DFT results

HSE06 run on BiIn₇Sb₂Te₆ (P3m1, #156) finished: magnetic moment per atom = 0.00 Bohr magnetons per atom
r²SCAN+U run on UWO₆ (P1, #1) finished: magnetic moment per atom = 0.00 Bohr magnetons per atom
r2SCAN run on Sc₂Hf₂InGaN₂ (P3m1, #156) finished: magnetic moment per atom = 0.00 Bohr magnetons per atom
r2SCAN run on TlInGaPb₃ (P4/nmm, #129) finished: magnetic moment per atom = 0.00 Bohr magnetons per atom
rev-vdW-DF2 run on Y₃C₁₂P₂ (P3̄m1, #164) finished: magnetic moment per atom = 0.00 Bohr magnetons per atom
r2SCAN run on Mg6AgZn3 (P63mc) finished: magnetic moment per atom = 0.00 Bohr magnetons per atom
r²SCAN+rVV10 run on BeB₂₃As₂₃Te (P3m1, #156) finished: magnetic moment per atom = 0.00 Bohr magnetons per atom
r2SCAN run on CaAg2O4 (I41/a) finished: magnetic moment per atom = 0.00 Bohr magnetons per atom
r2SCAN run on AlHSe (P4₂/mmc, #131) finished: magnetic moment per atom = 0.00 Bohr magnetons per atom
r²SCAN+rVV10 run on Cs₂HgSiTe₄ (C2, #5) finished: magnetic moment per atom = 0.00 Bohr magnetons per atom
r²SCAN+U run on Na₂MgCrO₄ (Pc, #7) finished: magnetic moment per atom = 0.25 Bohr magnetons per atom
r²SCAN+rVV10 run on Rb₂BaGeTe₄ (I4̄2m, #121) finished: magnetic moment per atom = 0.00 Bohr magnetons per atom